Calculated properties

With r²SCAN with HSE06 band edges, we obtain for Li_{Ca} in CaAs2O6 in P-31m, trigonal a number of unpaired electrons in the +3 charge state of 2.